Computed values

According to GGA-PBEsol, TaGa3 in I4/mmm (on the lattice of TaAl3) has a density of states within about 0.2 eV of the Fermi level of 0.214 states/eV per atom, a shear modulus (Hill average) of 83.19 GPa, a Young's modulus (Hill average) of 206.5 GPa, an elastic constant C11 of 223.7 GPa, an elastic constant C12 of 93.41 GPa and an elastic constant C13 of 73.68 GPa.

According to GGA-PBEsol, ε-zirconium(II) hydride has a density of states within about 0.2 eV of the Fermi level of 0.193 states/eV per atom, a shear modulus (Hill average) of 36.99 GPa, a Young's modulus (Hill average) of 102.1 GPa, an elastic constant C11 of 246.2 GPa, an elastic constant C12 of 96.25 GPa and an elastic constant C13 of 113.0 GPa.

According to r²SCAN, VNbCN in Pmm2 has a density of states within about 0.2 eV of the Fermi level of 0.682 states/eV per atom, a mean Fermi velocity of 2.765 10⁵ m/s, a Drude plasma energy (mean over directions) of 4.199 eV and a resistivity times mean free path, ρλ (mean over directions) of 9.281 10⁻¹⁶ Ω m².

At the GGA-PBEsol level, NaZnSb in P4/nmm (-2% biaxial strain in the (001) plane) (remark: doubtful) shows a density of states within about 0.2 eV of the Fermi level of 0.080 states/eV per atom.

According to r²SCAN, trigonal NbTi2C3 in No. 164 has a density of states within about 0.2 eV of the Fermi level of 0.261 states/eV per atom, a Drude plasma energy (mean over directions) of 5.046 eV, a Drude plasma energy (in the basal plane) of 4.945 eV, a Drude plasma energy (along c) of 5.243 eV, a resistivity times mean free path, ρλ (mean over directions) of 12.63 10⁻¹⁶ Ω m² and a resistivity times mean free path, ρλ (in the basal plane) of 13.23 10⁻¹⁶ Ω m².

According to GGA-PBE, cubic LuS (lutetium monosulfide) in No. 225 (constrained to the LaS lattice) has a density of states within about 0.2 eV of the Fermi level of 0.624 states/eV per atom, a mean Fermi velocity of 6.845 10⁵ m/s, a shear modulus (Hill average) of 4.27 GPa, a Young's modulus (Hill average) of 11.76 GPa, an elastic constant C11 of 26.91 GPa and an elastic constant C12 of 10.75 GPa.

According to r²SCAN, Ta3MoC2 in P3m1 has a density of states within about 0.2 eV of the Fermi level of 0.290 states/eV per atom, a shear modulus (Hill average) of 145.6 GPa, a Young's modulus (Hill average) of 370.9 GPa, an elastic constant C11 of 495.3 GPa, an elastic constant C12 of 164.7 GPa and an elastic constant C13 of 156.9 GPa.

According to PBE+SOC, α-Sn in Fd-3m (-3% biaxial strain in the (001) plane) has a density of states within about 0.2 eV of the Fermi level of 0.071 states/eV per atom.

At the GGA-PBEsol level, B2 CuPd in Pm-3m shows a density of states within about 0.2 eV of the Fermi level of 0.686 states/eV per atom, a mean Fermi velocity of 3.714 10⁵ m/s, a shear modulus (Hill average) of 53.25 GPa, a Young's modulus (Hill average) of 145.8 GPa, an elastic constant C11 of 209.3 GPa and an elastic constant C12 of 174.2 GPa.

At the vdW-DF-cx level, gamma-TiAl in P4/mmm (at 4 GPa) shows a density of states within about 0.2 eV of the Fermi level of 0.888 states/eV per atom, a mean Fermi velocity of 3.729 10⁵ m/s, a Drude plasma energy (mean over directions) of 5.004 eV, a Drude plasma energy (in the basal plane) of 5.177 eV, a Drude plasma energy (along c) of 4.640 eV and a resistivity times mean free path, ρλ (mean over directions) of 8.484 10⁻¹⁶ Ω m².

According to GGA-PBE, PtCu3 in Pm-3m (at 3 GPa) (remark: doubtful) has a density of states within about 0.2 eV of the Fermi level of 0.465 states/eV per atom and a mean Fermi velocity of 5.161 10⁵ m/s.

At the GGA-PBE level, tetragonal YRh2Si2 in No. 139 shows a density of states within about 0.2 eV of the Fermi level of 0.424 states/eV per atom.